First-principles data

Q: What does the study of a defect (r2SCAN+rVV10, against HSE06's band edges) give for H_i in ordered CsSe0.5S0.5 in #14?
A: The defect formation energy of interstitial hydrogen in the +1 charge state for EF at the top of the valence band is 0.13 eV and the energy of formation of the defect with the Fermi energy at the gap centre, in the growth limit that favours it is 0.77 eV.

Q: What does r2SCAN+rVV10, against HSE06's band edges give for H_i in Hg2Cd3SeS4 in #119?
A: The defect formation energy of interstitial hydrogen in the +1 charge state for EF at the top of the valence band is 0.18 eV.

Q: What does r2SCAN, against HSE06's band edges give for H_i in ordered InAs0.25P0.75 in #121?
A: The defect formation energy of interstitial hydrogen in the +1 charge state for EF at the top of the valence band is 0.85 eV.

Q: What does r2SCAN, against HSE06's band edges give for H_i in CdInPS in #160?
A: The defect formation energy of interstitial hydrogen in the +1 charge state for EF at the top of the valence band is 0.34 eV.

Q: What does r2SCAN+rVV10, against HSE06's band edges give for H_i in 1T-Sc2CCl2 in #164?
A: The defect formation energy of interstitial hydrogen in the +1 charge state for EF at the top of the valence band is -0.50 eV.

Q: What does r2SCAN, against HSE06's band edges give for H_i in orthorhombic antiperovskite Ba3SiO?
A: The defect formation energy of interstitial hydrogen in the +1 charge state for EF at the top of the valence band is 0.04 eV.

Task: estimate the r2SCAN+rVV10, against HSE06's band edges result for interstitial H in orthorhombic GeS in Pnma.
Answer: defect formation energy of interstitial hydrogen in the +1 charge state for EF at the top of the valence band 0.56 eV

Task: estimate the r2SCAN+rVV10, against HSE06's band edges result for H_i in TlYTe2 in #166.
Answer: defect formation energy of interstitial hydrogen in the +1 charge state for EF at the top of the valence band 2.16 eV